Relaxed structures from a DFT study of Pd at the coincidence interface of Mo(110) with Ta-terminated WC-type TaN(0001)

They can include metastable forms and reference structures, such as a clean host or a free molecule. Learned potentials proposed many of the starting structures, and made any amorphous part.

A periodic cell (Mo89N42PdTa56), relaxed in r2SCAN with the first 43 atoms held:
188
Lattice="0 7.7175 0 -13.6428 0 0 -0.8689 -1.413 24.5561" pbc="T T T"
Mo -1.758 2.197 0.004
N -2.921 0.584 20.647
N -0.978 2.755 20.648
N -3.889 3.339 20.65
N -1.952 5.534 20.647
N -7.773 -1.166 20.66
N -10.701 -0.664 20.681
N -13.643 -0.034 20.654
N -5.828 1.098 20.654
N -8.746 1.564 20.668
N -11.68 2.104 20.679
N -6.8 3.826 20.656
N -9.723 4.302 20.677
N -12.662 4.89 20.669
N -4.857 6.083 20.653
Ta -3.247 -0.994 22.13
Ta -6.16 -0.54 22.134
Ta -9.056 -0.163 22.14
Ta -11.999 0.39 22.127
Ta -1.297 1.133 22.113
Ta -4.219 1.757 22.135
Ta -7.124 2.152 22.134
Ta -10.029 2.562 22.143
Ta -12.984 3.204 22.12
Ta -2.275 3.939 22.121
Ta -5.192 4.478 22.135
Ta -8.088 4.849 22.136
Ta -11.01 5.319 22.138
Ta -13.963 6.031 22.116
Mo -5.319 0.777 24.472
Mo -13.533 0.854 24.507
Mo -8.064 0.914 24.455
Mo -10.793 0.975 24.521
Mo -3.522 3.332 24.538
Mo -14.448 3.413 24.513
Mo -6.231 3.389 24.458
Mo -11.696 3.512 24.545
Mo -8.98 3.528 24.464
Mo -4.416 5.9 24.501
Mo -12.614 6.034 24.532
Mo -7.147 6.01 24.453
Mo -1.721 5.962 24.546
Mo -9.89 6.125 24.488
Mo -8.102 1.003 2.148
Mo -5.386 0.975 2.14
Mo -6.29 3.559 2.136
Mo -7.197 6.143 2.137
Mo -13.565 0.978 2.217
Mo -10.837 1.006 2.186
Mo -2.661 0.958 2.183
Mo -3.571 3.533 2.168
Mo -0.83 3.538 2.206
Mo -11.75 3.572 2.202
Mo -9.009 3.581 2.16
Mo -12.66 6.134 2.218
Mo -4.48 6.112 2.154
Mo -1.744 6.105 2.192
Mo -9.922 6.153 2.172
Mo -12.655 2.265 4.414
Mo -9.922 2.275 4.403
Mo -7.206 2.271 4.386
Mo -4.484 2.256 4.388
Mo -1.757 2.258 4.412
Mo -13.569 4.837 4.412
Mo -10.831 4.845 4.409
Mo -8.108 4.844 4.391
Mo -5.394 4.833 4.385
Mo -2.665 4.828 4.403
Mo -11.741 7.413 4.412
Mo -9.014 7.419 4.399
Mo -6.299 7.41 4.386
Mo -3.574 7.399 4.396
Mo -0.843 7.408 4.414
Mo -13.573 0.969 6.64
Mo -10.834 0.98 6.644
Mo -8.112 0.977 6.643
Mo -5.396 0.97 6.637
Mo -2.67 0.964 6.63
Mo -11.742 3.547 6.637
Mo -3.574 3.536 6.635
Mo -0.84 3.544 6.622
Mo -9.019 3.555 6.645
Mo -12.661 6.125 6.645
Mo -9.926 6.127 6.645
Mo -7.203 6.117 6.647
Mo -4.485 6.106 6.626
Mo -1.752 6.111 6.628
Mo -6.291 3.537 6.651
Mo -3.594 -0.375 8.815
Mo -1.743 2.239 8.85
Mo -12.663 2.272 8.846
Mo -13.571 4.821 8.824
Mo -2.651 4.802 8.849
Mo -11.747 -0.298 8.859
Mo -9.013 -0.302 8.893
Mo -6.3 -0.332 8.881
Mo -0.873 -0.312 8.868
Mo -4.461 2.203 8.88
Mo -9.918 2.274 8.881
Mo -7.206 2.258 8.884
Mo -8.108 4.835 8.896
Mo -5.392 4.802 8.878
Mo -10.828 4.851 8.874
Mo -3.587 3.459 11.034
Mo -11.737 3.627 11.05
Mo -13.511 0.948 11.077
Mo -5.421 0.878 11.074
Mo -8.102 0.997 11.132
Mo -10.829 1.075 11.081
Mo -6.26 3.485 11.117
Mo -0.869 3.457 11.091
Mo -9.012 3.607 11.127
Mo -4.439 6.04 11.075
Mo -1.729 5.979 11.051
Mo -12.654 6.134 11.05
Mo -7.181 6.087 11.13
Mo -9.928 6.215 11.111
Pd -2.703 0.839 11.164
Ta -6.166 -0.498 13.449
Ta -4.225 1.783 13.422
Ta -10.034 2.585 13.449
Ta -11.011 5.322 13.449
Ta -9.06 -0.128 13.454
Ta -11.991 0.381 13.465
Ta -1.285 1.132 13.457
Ta -7.13 2.194 13.46
Ta -12.981 3.179 13.473
Ta -2.282 3.945 13.479
Ta -5.2 4.51 13.459
Ta -8.096 4.887 13.456
Ta -13.967 6.015 13.47
Ta -3.243 6.706 13.47
N -10.7 -0.657 14.914
N -13.641 -0.036 14.925
N -2.922 0.59 14.933
N -5.829 1.118 14.929
N -8.747 1.582 14.928
N -11.678 2.106 14.914
N -0.978 2.751 14.934
N -3.896 3.348 14.936
N -6.802 3.846 14.938
N -9.724 4.317 14.921
N -12.656 4.884 14.919
N -4.859 6.099 14.938
N -7.774 6.571 14.933
N -1.949 5.537 14.951
Ta -6.162 -0.561 16.349
Ta -1.292 1.087 16.346
Ta -4.215 1.662 16.342
Ta -10.058 2.685 16.349
Ta -11.034 5.439 16.348
Ta -9.084 -0.061 16.35
Ta -12.007 0.486 16.35
Ta -7.135 2.178 16.351
Ta -12.982 3.257 16.351
Ta -2.268 3.857 16.355
Ta -5.189 4.412 16.352
Ta -8.11 4.916 16.352
Ta -13.958 6.032 16.351
Ta -3.241 6.625 16.352
N -10.707 -0.619 17.796
N -13.633 -0.034 17.793
N -2.916 0.554 17.791
N -5.834 1.088 17.793
N -8.757 1.596 17.797
N -11.682 2.143 17.796
N -0.965 2.737 17.793
N -3.889 3.309 17.793
N -6.808 3.829 17.796
N -9.733 4.344 17.797
N -12.657 4.911 17.794
N -1.94 5.508 17.794
N -4.862 6.062 17.794
N -7.782 6.57 17.796
Ta -3.242 -1.098 19.235
Ta -6.161 -0.57 19.238
Ta -9.084 -0.069 19.243
Ta -12.008 0.485 19.241
Ta -1.292 1.088 19.232
Ta -4.215 1.657 19.235
Ta -7.135 2.168 19.239
Ta -10.059 2.68 19.245
Ta -12.983 3.257 19.239
Ta -2.267 3.857 19.234
Ta -5.188 4.405 19.238
Ta -8.109 4.907 19.241
Ta -11.034 5.437 19.244
Ta -13.959 6.032 19.236

A periodic cell (Mo89N42PdTa56), relaxed in r2SCAN with the first 43 atoms held:
188
Lattice="0 7.7175 0 -13.6428 0 0 -0.8689 -1.413 24.5561" pbc="T T T"
Mo -1.758 2.197 0.004
N -2.921 0.584 20.647
N -0.978 2.755 20.648
N -3.889 3.339 20.65
N -1.952 5.534 20.647
N -7.773 -1.166 20.66
N -10.701 -0.664 20.681
N -13.643 -0.034 20.654
N -5.828 1.098 20.654
N -8.746 1.564 20.668
N -11.68 2.104 20.679
N -6.8 3.826 20.656
N -9.723 4.302 20.677
N -12.662 4.89 20.669
N -4.857 6.083 20.653
Ta -3.247 -0.994 22.13
Ta -6.16 -0.54 22.134
Ta -9.056 -0.163 22.14
Ta -11.999 0.39 22.127
Ta -1.297 1.133 22.113
Ta -4.219 1.757 22.135
Ta -7.124 2.152 22.134
Ta -10.029 2.562 22.143
Ta -12.984 3.204 22.12
Ta -2.275 3.939 22.121
Ta -5.192 4.478 22.135
Ta -8.088 4.849 22.136
Ta -11.01 5.319 22.138
Ta -13.963 6.031 22.116
Mo -5.319 0.777 24.472
Mo -13.533 0.854 24.507
Mo -8.064 0.914 24.455
Mo -10.793 0.975 24.521
Mo -3.522 3.332 24.538
Mo -14.448 3.413 24.513
Mo -6.231 3.389 24.458
Mo -11.696 3.512 24.545
Mo -8.98 3.528 24.464
Mo -4.416 5.9 24.501
Mo -12.614 6.034 24.532
Mo -7.147 6.01 24.453
Mo -1.721 5.962 24.546
Mo -9.89 6.125 24.488
Mo -8.1 0.996 2.147
Mo -5.383 0.967 2.142
Mo -6.29 3.551 2.134
Mo -7.194 6.133 2.139
Mo -2.657 0.949 2.181
Mo -13.563 0.966 2.219
Mo -10.835 0.996 2.183
Mo -3.571 3.524 2.17
Mo -0.828 3.529 2.206
Mo -11.749 3.563 2.202
Mo -9.008 3.57 2.16
Mo -12.658 6.124 2.217
Mo -9.919 6.143 2.172
Mo -4.479 6.103 2.154
Mo -1.742 6.095 2.192
Mo -12.648 2.246 4.411
Mo -4.481 2.238 4.388
Mo -1.751 2.241 4.409
Mo -9.919 2.258 4.404
Mo -7.199 2.251 4.386
Mo -13.566 4.818 4.415
Mo -10.826 4.825 4.409
Mo -8.104 4.827 4.392
Mo -5.388 4.815 4.388
Mo -2.66 4.809 4.404
Mo -11.735 7.394 4.411
Mo -9.01 7.404 4.397
Mo -6.296 7.395 4.384
Mo -3.571 7.38 4.394
Mo -0.84 7.388 4.416
Mo -13.561 0.944 6.622
Mo -10.826 0.949 6.641
Mo -5.379 0.935 6.647
Mo -2.657 0.937 6.636
Mo -8.104 0.953 6.644
Mo -11.743 3.528 6.647
Mo -9.012 3.525 6.645
Mo -6.291 3.514 6.646
Mo -3.571 3.505 6.624
Mo -0.831 3.512 6.629
Mo -12.653 6.087 6.642
Mo -9.918 6.099 6.646
Mo -7.199 6.092 6.643
Mo -4.482 6.086 6.633
Mo -1.751 6.081 6.631
Mo -0.827 -0.366 8.847
Mo -12.65 2.219 8.832
Mo -1.729 2.196 8.84
Mo -2.674 4.737 8.811
Mo -6.291 -0.358 8.878
Mo -3.543 -0.408 8.871
Mo -11.74 -0.331 8.858
Mo -9.002 -0.337 8.89
Mo -9.908 2.242 8.88
Mo -7.193 2.22 8.896
Mo -4.473 2.188 8.87
Mo -13.595 4.803 8.866
Mo -10.822 4.811 8.864
Mo -8.098 4.803 8.896
Mo -5.386 4.77 8.872
Mo -2.668 0.85 11.029
Mo -11.731 3.552 11.046
Mo -13.59 0.849 11.095
Mo -5.338 0.843 11.106
Mo -10.822 1.033 11.071
Mo -8.088 0.963 11.13
Mo -6.258 3.44 11.125
Mo -3.527 3.423 11.055
Mo -0.801 3.358 11.067
Mo -9.007 3.581 11.125
Mo -4.506 5.965 11.051
Mo -12.584 6.082 11.055
Mo -7.176 6.067 11.133
Mo -9.911 6.176 11.102
Pd -1.774 5.931 11.165
Ta -10.042 2.587 13.448
Ta -5.205 4.508 13.449
Ta -3.266 6.766 13.423
Ta -6.171 -0.509 13.459
Ta -9.07 -0.132 13.452
Ta -12.006 0.405 13.469
Ta -1.312 1.177 13.489
Ta -4.237 1.786 13.461
Ta -7.137 2.184 13.457
Ta -12.999 3.232 13.467
Ta -2.281 3.951 13.473
Ta -8.1 4.882 13.456
Ta -11.016 5.341 13.456
Ta -13.963 6.079 13.453
N -10.708 -0.644 14.914
N -13.649 -0.012 14.931
N -2.933 0.605 14.938
N -5.836 1.12 14.939
N -8.756 1.585 14.927
N -11.686 2.124 14.914
N -3.896 3.363 14.94
N -6.808 3.846 14.935
N -9.732 4.322 14.918
N -12.671 4.916 14.915
N -1.958 5.555 14.933
N -4.864 6.106 14.929
N -7.78 6.572 14.932
N -0.98 2.78 14.952
Ta -9.089 -0.056 16.35
Ta -10.065 2.693 16.348
Ta -5.194 4.42 16.349
Ta -11.039 5.451 16.349
Ta -13.965 6.047 16.344
Ta -3.246 6.634 16.341
Ta -6.167 -0.557 16.352
Ta -12.013 0.5 16.351
Ta -1.298 1.102 16.357
Ta -4.221 1.671 16.353
Ta -7.142 2.182 16.352
Ta -12.988 3.273 16.351
Ta -2.272 3.875 16.353
Ta -8.115 4.92 16.351
N -10.711 -0.612 17.796
N -13.637 -0.026 17.793
N -2.919 0.559 17.793
N -5.838 1.092 17.796
N -8.762 1.6 17.796
N -11.686 2.152 17.796
N -0.968 2.749 17.795
N -3.892 3.318 17.794
N -6.812 3.833 17.795
N -9.737 4.349 17.796
N -12.662 4.921 17.794
N -1.944 5.517 17.791
N -4.864 6.066 17.792
N -7.786 6.574 17.796
Ta -3.243 -1.095 19.233
Ta -6.163 -0.568 19.238
Ta -9.086 -0.066 19.243
Ta -12.01 0.489 19.241
Ta -1.294 1.092 19.234
Ta -4.217 1.66 19.237
Ta -7.137 2.171 19.24
Ta -10.061 2.683 19.244
Ta -12.985 3.262 19.238
Ta -2.269 3.862 19.234
Ta -5.19 4.408 19.237
Ta -8.111 4.909 19.241
Ta -11.036 5.44 19.243
Ta -13.961 6.037 19.234

A periodic cell (Mo89N42PdTa56), relaxed in r2SCAN with the first 43 atoms held:
188
Lattice="0 7.7175 0 -13.6428 0 0 -0.8689 -1.413 24.5561" pbc="T T T"
Mo -1.758 2.197 0.004
N -2.921 0.584 20.647
N -0.978 2.755 20.648
N -3.889 3.339 20.65
N -1.952 5.534 20.647
N -7.773 -1.166 20.66
N -10.701 -0.664 20.681
N -13.643 -0.034 20.654
N -5.828 1.098 20.654
N -8.746 1.564 20.668
N -11.68 2.104 20.679
N -6.8 3.826 20.656
N -9.723 4.302 20.677
N -12.662 4.89 20.669
N -4.857 6.083 20.653
Ta -3.247 -0.994 22.13
Ta -6.16 -0.54 22.134
Ta -9.056 -0.163 22.14
Ta -11.999 0.39 22.127
Ta -1.297 1.133 22.113
Ta -4.219 1.757 22.135
Ta -7.124 2.152 22.134
Ta -10.029 2.562 22.143
Ta -12.984 3.204 22.12
Ta -2.275 3.939 22.121
Ta -5.192 4.478 22.135
Ta -8.088 4.849 22.136
Ta -11.01 5.319 22.138
Ta -13.963 6.031 22.116
Mo -5.319 0.777 24.472
Mo -13.533 0.854 24.507
Mo -8.064 0.914 24.455
Mo -10.793 0.975 24.521
Mo -3.522 3.332 24.538
Mo -14.448 3.413 24.513
Mo -6.231 3.389 24.458
Mo -11.696 3.512 24.545
Mo -8.98 3.528 24.464
Mo -4.416 5.9 24.501
Mo -12.614 6.034 24.532
Mo -7.147 6.01 24.453
Mo -1.721 5.962 24.546
Mo -9.89 6.125 24.488
Mo -8.105 1.013 2.146
Mo -5.388 0.984 2.139
Mo -6.294 3.568 2.134
Mo -7.198 6.152 2.139
Mo -13.567 0.988 2.218
Mo -10.839 1.016 2.185
Mo -2.662 0.969 2.182
Mo -3.575 3.543 2.17
Mo -0.831 3.549 2.204
Mo -11.752 3.582 2.204
Mo -9.011 3.589 2.161
Mo -12.661 6.144 2.217
Mo -4.481 6.121 2.152
Mo -1.745 6.114 2.192
Mo -9.923 6.164 2.171
Mo -12.66 2.286 4.413
Mo -9.925 2.29 4.406
Mo -7.208 2.286 4.387
Mo -4.488 2.276 4.39
Mo -1.76 2.278 4.409
Mo -2.671 4.846 4.404
Mo -13.575 4.856 4.415
Mo -10.833 4.862 4.408
Mo -8.115 4.865 4.39
Mo -5.397 4.851 4.385
Mo -11.746 7.432 4.411
Mo -9.019 7.436 4.397
Mo -6.305 7.428 4.384
Mo -3.579 7.418 4.394
Mo -0.845 7.427 4.411
Mo -13.582 1.006 6.644
Mo -10.841 1.01 6.644
Mo -8.117 1.003 6.647
Mo -5.4 0.991 6.63
Mo -2.671 0.994 6.625
Mo -11.749 3.577 6.64
Mo -9.025 3.58 6.644
Mo -6.309 3.573 6.64
Mo -3.586 3.564 6.629
Mo -0.851 3.569 6.638
Mo -12.659 6.145 6.634
Mo -4.49 6.137 6.636
Mo -1.761 6.145 6.621
Mo -9.934 6.157 6.645
Mo -7.204 6.14 6.652
Mo -0.848 -0.294 8.821
Mo -4.511 2.237 8.818
Mo -12.671 2.308 8.85
Mo -13.584 4.872 8.834
Mo -11.753 -0.258 8.867
Mo -9.023 -0.269 8.893
Mo -6.31 -0.298 8.883
Mo -3.574 -0.306 8.854
Mo -9.928 2.308 8.886
Mo -7.213 2.285 8.889
Mo -1.793 2.292 8.874
Mo -5.379 4.818 8.887
Mo -2.66 4.85 8.85
Mo -10.836 4.883 8.873
Mo -8.121 4.874 8.886
Mo -2.657 0.883 11.04
Mo -4.507 6.082 11.045
Mo -12.656 6.208 11.042
Mo -13.582 0.999 11.07
Mo -8.106 1.018 11.131
Mo -5.35 0.951 11.096
Mo -10.847 1.119 11.092
Mo -6.339 3.519 11.092
Mo -0.795 3.546 11.087
Mo -9.028 3.643 11.128
Mo -11.744 3.674 11.06
Mo -7.184 6.131 11.124
Mo -1.795 6.064 11.074
Mo -9.936 6.245 11.117
Pd -3.628 3.475 11.163
Ta -7.125 2.208 13.449
Ta -5.184 4.505 13.425
Ta -11.002 5.315 13.448
Ta -6.162 -0.495 13.458
Ta -9.054 -0.124 13.454
Ta -11.983 0.355 13.456
Ta -1.287 1.075 13.479
Ta -4.202 1.731 13.468
Ta -10.024 2.585 13.451
Ta -12.967 3.153 13.473
Ta -2.248 3.893 13.458
Ta -8.088 4.897 13.459
Ta -13.957 5.964 13.473
Ta -3.251 6.703 13.468
N -10.692 -0.664 14.915
N -13.627 -0.068 14.929
N -2.916 0.57 14.949
N -5.823 1.113 14.936
N -8.74 1.58 14.93
N -11.67 2.089 14.912
N -0.968 2.728 14.934
N -3.886 3.336 14.933
N -6.794 3.844 14.929
N -9.714 4.312 14.922
N -12.65 4.864 14.916
N -1.948 5.508 14.934
N -4.859 6.086 14.934
N -7.767 6.571 14.936
Ta -12.002 0.473 16.348
Ta -7.13 2.173 16.349
Ta -10.053 2.679 16.349
Ta -2.262 3.843 16.348
Ta -5.183 4.404 16.343
Ta -11.027 5.431 16.348
Ta -6.157 -0.569 16.352
Ta -9.078 -0.066 16.351
Ta -1.285 1.072 16.354
Ta -4.21 1.653 16.352
Ta -12.976 3.242 16.352
Ta -8.103 4.911 16.351
Ta -13.953 6.015 16.351
Ta -3.237 6.608 16.353
N -10.703 -0.626 17.796
N -13.628 -0.045 17.793
N -2.911 0.545 17.794
N -5.831 1.084 17.795
N -8.754 1.592 17.797
N -11.678 2.135 17.795
N -0.962 2.728 17.793
N -3.886 3.304 17.792
N -6.804 3.826 17.794
N -9.728 4.339 17.797
N -12.653 4.902 17.794
N -1.937 5.496 17.792
N -4.859 6.053 17.793
N -7.779 6.567 17.797
Ta -3.24 -1.103 19.236
Ta -6.16 -0.573 19.238
Ta -9.082 -0.071 19.243
Ta -12.006 0.481 19.241
Ta -1.29 1.083 19.234
Ta -4.214 1.654 19.237
Ta -7.133 2.166 19.239
Ta -10.057 2.677 19.244
Ta -12.981 3.253 19.239
Ta -2.265 3.852 19.233
Ta -5.187 4.402 19.236
Ta -8.107 4.904 19.241
Ta -11.032 5.433 19.244
Ta -13.957 6.027 19.236

A periodic cell (Mo89N42PdTa56), relaxed in r2SCAN with the first 43 atoms held:
188
Lattice="0 7.7175 0 -13.6428 0 0 -0.8689 -1.413 24.5561" pbc="T T T"
Mo -1.758 2.197 0.004
N -2.921 0.584 20.647
N -0.978 2.755 20.648
N -3.889 3.339 20.65
N -1.952 5.534 20.647
N -7.773 -1.166 20.66
N -10.701 -0.664 20.681
N -13.643 -0.034 20.654
N -5.828 1.098 20.654
N -8.746 1.564 20.668
N -11.68 2.104 20.679
N -6.8 3.826 20.656
N -9.723 4.302 20.677
N -12.662 4.89 20.669
N -4.857 6.083 20.653
Ta -3.247 -0.994 22.13
Ta -6.16 -0.54 22.134
Ta -9.056 -0.163 22.14
Ta -11.999 0.39 22.127
Ta -1.297 1.133 22.113
Ta -4.219 1.757 22.135
Ta -7.124 2.152 22.134
Ta -10.029 2.562 22.143
Ta -12.984 3.204 22.12
Ta -2.275 3.939 22.121
Ta -5.192 4.478 22.135
Ta -8.088 4.849 22.136
Ta -11.01 5.319 22.138
Ta -13.963 6.031 22.116
Mo -5.319 0.777 24.472
Mo -13.533 0.854 24.507
Mo -8.064 0.914 24.455
Mo -10.793 0.975 24.521
Mo -3.522 3.332 24.538
Mo -14.448 3.413 24.513
Mo -6.231 3.389 24.458
Mo -11.696 3.512 24.545
Mo -8.98 3.528 24.464
Mo -4.416 5.9 24.501
Mo -12.614 6.034 24.532
Mo -7.147 6.01 24.453
Mo -1.721 5.962 24.546
Mo -9.89 6.125 24.488
Mo -8.099 0.991 2.147
Mo -5.381 0.963 2.14
Mo -6.286 3.546 2.136
Mo -7.192 6.131 2.138
Mo -2.656 0.945 2.181
Mo -13.56 0.962 2.219
Mo -10.833 0.993 2.183
Mo -3.568 3.521 2.169
Mo -0.825 3.524 2.206
Mo -11.747 3.558 2.202
Mo -9.005 3.566 2.16
Mo -12.655 6.119 2.217
Mo -9.917 6.139 2.17
Mo -4.475 6.1 2.154
Mo -1.738 6.09 2.191
Mo -12.644 2.238 4.413
Mo -9.913 2.248 4.403
Mo -7.194 2.244 4.386
Mo -4.475 2.23 4.389
Mo -1.745 2.232 4.41
Mo -13.562 4.808 4.416
Mo -10.819 4.817 4.406
Mo -8.098 4.822 4.391
Mo -5.384 4.81 4.385
Mo -2.657 4.801 4.401
Mo -11.728 7.384 4.409
Mo -9.006 7.396 4.398
Mo -6.29 7.385 4.384
Mo -3.566 7.372 4.394
Mo -0.833 7.381 4.411
Mo -13.552 0.928 6.63
Mo -10.825 0.945 6.649
Mo -8.097 0.936 6.643
Mo -5.378 0.927 6.641
Mo -2.654 0.922 6.62
Mo -11.733 3.505 6.645
Mo -9.003 3.513 6.645
Mo -6.286 3.503 6.641
Mo -3.564 3.502 6.63
Mo -0.829 3.498 6.629
Mo -12.637 6.077 6.622
Mo -9.91 6.083 6.643
Mo -7.19 6.081 6.644
Mo -4.466 6.066 6.641
Mo -1.737 6.072 6.635
Mo -11.727 -0.361 8.846
Mo -0.811 -0.386 8.826
Mo -1.746 2.16 8.809
Mo -13.554 4.772 8.845
Mo -8.991 -0.35 8.888
Mo -6.279 -0.38 8.89
Mo -3.553 -0.402 8.857
Mo -12.669 2.225 8.866
Mo -9.898 2.218 8.869
Mo -7.183 2.205 8.896
Mo -4.47 2.174 8.861
Mo -2.622 4.725 8.861
Mo -10.813 4.798 8.869
Mo -8.087 4.785 8.896
Mo -5.375 4.763 8.868
Mo -2.618 0.845 11.041
Mo -3.598 3.369 11.021
Mo -11.662 3.536 11.032
Mo -1.753 6.014 11.037
Mo -13.52 0.776 11.072
Mo -5.339 0.814 11.111
Mo -10.822 0.988 11.065
Mo -8.084 0.953 11.132
Mo -6.253 3.434 11.13
Mo -8.99 3.561 11.119
Mo -4.425 5.946 11.084
Mo -12.665 6.002 11.081
Mo -7.164 6.048 11.13
Mo -9.908 6.162 11.097
Pd -0.842 3.353 11.168
Ta -4.237 1.783 13.45
Ta -10.039 2.595 13.45
Ta -12.984 3.281 13.447
Ta -2.304 3.998 13.431
Ta -6.174 -0.514 13.457
Ta -9.072 -0.134 13.45
Ta -12.017 0.437 13.467
Ta -1.313 1.166 13.48
Ta -7.137 2.181 13.459
Ta -5.207 4.504 13.459
Ta -8.103 4.879 13.456
Ta -11.022 5.354 13.458
Ta -13.981 6.098 13.492
Ta -3.268 6.753 13.469
N -10.713 -0.634 14.913
N -13.65 0.005 14.949
N -2.93 0.614 14.944
N -5.838 1.119 14.938
N -8.759 1.588 14.924
N -11.695 2.142 14.906
N -0.989 2.785 14.931
N -3.896 3.366 14.932
N -6.81 3.846 14.936
N -9.733 4.328 14.918
N -12.67 4.926 14.922
N -1.967 5.564 14.942
N -4.867 6.106 14.941
N -7.784 6.575 14.933
Ta -9.093 -0.052 16.349
Ta -10.067 2.7 16.348
Ta -12.992 3.28 16.342
Ta -2.274 3.878 16.342
Ta -11.041 5.458 16.349
Ta -6.171 -0.555 16.353
Ta -12.015 0.509 16.351
Ta -1.3 1.113 16.354
Ta -4.223 1.676 16.35
Ta -7.143 2.183 16.352
Ta -5.196 4.421 16.353
Ta -8.117 4.922 16.351
Ta -13.968 6.054 16.357
Ta -3.25 6.638 16.356
N -10.713 -0.608 17.796
N -13.637 -0.019 17.796
N -2.92 0.565 17.795
N -5.84 1.094 17.795
N -8.764 1.603 17.796
N -11.689 2.158 17.794
N -0.97 2.754 17.791
N -3.892 3.32 17.792
N -6.814 3.835 17.796
N -9.738 4.353 17.796
N -12.663 4.924 17.794
N -1.946 5.518 17.794
N -4.867 6.068 17.796
N -7.789 6.576 17.796
Ta -3.244 -1.093 19.236
Ta -6.164 -0.567 19.239
Ta -9.087 -0.065 19.243
Ta -12.011 0.492 19.241
Ta -1.295 1.095 19.233
Ta -4.218 1.662 19.236
Ta -7.138 2.172 19.24
Ta -10.062 2.685 19.244
Ta -12.986 3.264 19.237
Ta -2.27 3.863 19.233
Ta -5.191 4.409 19.238
Ta -8.112 4.91 19.241
Ta -11.037 5.442 19.244
Ta -13.962 6.039 19.237
